Calculated properties

## lanthanum zirconium nitride LaZr3N4 (Pm-3m)
PET-OMAD-S (machine-learned potential) results
longitudinal speed of sound in a polycrystal: 6.728 km/s
transverse speed of sound in a polycrystal: 3.671 km/s
elastic Debye temperature: 514.5 K

## intermetallic Mg2YLu2In (P3m1)
HSE06 hybrid DFT results
longitudinal speed of sound in a polycrystal: 3.877 km/s
transverse speed of sound in a polycrystal: 2.281 km/s
elastic Debye temperature: 254.0 K

## ordered SrSe0.25Te0.25S0.5 (Cmmm)
DFT (PBEsol) results
longitudinal speed of sound in a polycrystal: 4.412 km/s
transverse speed of sound in a polycrystal: 2.590 km/s
elastic Debye temperature: 275.4 K

## Zr4ZnAg3In4 (Imm2)
DFT (PBEsol) results
longitudinal speed of sound in a polycrystal: 4.640 km/s
transverse speed of sound in a polycrystal: 2.560 km/s
elastic Debye temperature: 314.6 K

## Y2Ni8SnGe (Immm)
DFT (PBEsol) results
longitudinal speed of sound in a polycrystal: 5.502 km/s
transverse speed of sound in a polycrystal: 2.892 km/s
elastic Debye temperature: 398.0 K

## ordered GaP0.2As0.8 (Imm2)
DFT (PBEsol) results
longitudinal speed of sound in a polycrystal: 5.093 km/s
transverse speed of sound in a polycrystal: 2.973 km/s
elastic Debye temperature: 349.8 K

## Na2LaBiTeS3 (Pm)
DFT (PBEsol) results
longitudinal speed of sound in a polycrystal: 3.643 km/s
transverse speed of sound in a polycrystal: 2.050 km/s
elastic Debye temperature: 228.5 K

## HfPd4Au (F-43m)
MACE-MPA-0 (machine-learned potential) results
longitudinal speed of sound in a polycrystal: 4.443 km/s
transverse speed of sound in a polycrystal: 2.192 km/s
elastic Debye temperature: 285.8 K

## ordered RbCd0.5Zn0.5F3 (Fm-3m)
DFT (PBEsol) results
longitudinal speed of sound in a polycrystal: 4.689 km/s
transverse speed of sound in a polycrystal: 2.439 km/s
elastic Debye temperature: 326.8 K

## NiRh3Zr8 (P422)
DFT (PBEsol) results
longitudinal speed of sound in a polycrystal: 4.506 km/s
transverse speed of sound in a polycrystal: 1.562 km/s
elastic Debye temperature: 198.8 K

## V6Mo3Mn2Cr (Cmmm)
DFT (PBEsol) results
longitudinal speed of sound in a polycrystal: 6.654 km/s
transverse speed of sound in a polycrystal: 3.259 km/s
elastic Debye temperature: 465.2 K

## TiMo3CN (Imm2)
DFT (PBEsol) results
longitudinal speed of sound in a polycrystal: 7.481 km/s
transverse speed of sound in a polycrystal: 4.253 km/s
elastic Debye temperature: 616.5 K

## titanium molybdenum silicide TiMo3Si2 (Fmm2)
DFT (PBEsol) results
longitudinal speed of sound in a polycrystal: 7.133 km/s
transverse speed of sound in a polycrystal: 3.928 km/s
elastic Debye temperature: 536.2 K

## Al3GaSnAs2Se (Cm)
DFT (PBEsol) results
longitudinal speed of sound in a polycrystal: 4.885 km/s
transverse speed of sound in a polycrystal: 2.718 km/s
elastic Debye temperature: 309.4 K

## MgBePN3 (Cm)
r2SCAN meta-GGA results
longitudinal speed of sound in a polycrystal: 9.877 km/s
transverse speed of sound in a polycrystal: 5.468 km/s
elastic Debye temperature: 858.4 K

## V6SiAs (Pm-3)
PET-MAD-S 1.6 (machine-learned potential) results
longitudinal speed of sound in a polycrystal: 6.782 km/s
transverse speed of sound in a polycrystal: 3.800 km/s
elastic Debye temperature: 536.5 K

## intermetallic Ir7Ru (P-6m2)
DFT (PBEsol) results
longitudinal speed of sound in a polycrystal: 5.310 km/s
transverse speed of sound in a polycrystal: 2.771 km/s
elastic Debye temperature: 382.6 K

## diamond (carbon)
PET-OMAD-S (machine-learned potential) results
longitudinal speed of sound in a polycrystal: 17.21 km/s
transverse speed of sound in a polycrystal: 11.51 km/s
elastic Debye temperature: 2108 K
measured: longitudinal speed of sound = 18.21 km/s (diamond, derived from measured elastic constants), transverse speed of sound = 12.31 km/s (cubic, 298 K, quasi-isotropic), Debye temperature = 1860 K (diamond)

## AlInGa4P2Sb4 (Cm)
PET-OMat-S (machine-learned potential) results
longitudinal speed of sound in a polycrystal: 4.207 km/s
transverse speed of sound in a polycrystal: 2.383 km/s
elastic Debye temperature: 259.8 K

## Zr6Cr3Ir2Au (Cmmm)
DFT (PBEsol) results
longitudinal speed of sound in a polycrystal: 4.832 km/s
transverse speed of sound in a polycrystal: 2.355 km/s
elastic Debye temperature: 305.6 K

## intermetallic HfV2Rh9 (P-3m1)
DFT (PBEsol) results
longitudinal speed of sound in a polycrystal: 6.281 km/s
transverse speed of sound in a polycrystal: 3.576 km/s
elastic Debye temperature: 493.9 K

## Ti3Ta2NbFe3Ru3 (Cmm2)
DFT (PBEsol) results
longitudinal speed of sound in a polycrystal: 5.714 km/s
transverse speed of sound in a polycrystal: 2.884 km/s
elastic Debye temperature: 399.0 K

## intermetallic Ru3PdAl4 (Im-3m)
DFT (PBEsol) results
longitudinal speed of sound in a polycrystal: 6.650 km/s
transverse speed of sound in a polycrystal: 3.698 km/s
elastic Debye temperature: 517.6 K

## CsCl-type LiHg (Pm-3m)
PET-OMAD-S (machine-learned potential) results
longitudinal speed of sound in a polycrystal: 2.450 km/s
transverse speed of sound in a polycrystal: 1.293 km/s
elastic Debye temperature: 166.7 K